[r²SCAN+rVV10] isolated V adatom on F-covered Si(111) (F bound 1:1 to the top-layer Si atoms) (remark: may depend on the cell and k-mesh; an idealized termination): nearest-neighbour distance to F at the saddle point for the most facile hop = 2.10 angstrom, adatom z coordinate at the saddle point of the easiest hop, with the clean surface's topmost atom at z = 0 = 0.15 angstrom, abs(μ_spin) on the adatom (Hirshfeld, easiest-hop saddle) = 3.45 μ_B
[r²SCAN+rVV10] single Zn atom adsorbed on TiN(111) with a complete F overlayer at the bulk-continuation N sites (remark: an idealized termination): nearest-neighbour distance to F at the saddle point for the most facile hop = 3.26 angstrom, adatom z coordinate at the saddle point of the easiest hop, with the clean surface's topmost atom at z = 0 = 2.93 angstrom, Bader charge at the transition state of the lowest-barrier hop = 0.04 e, abs(μ_spin) on the adatom (Hirshfeld, easiest-hop saddle) = 0.00 μ_B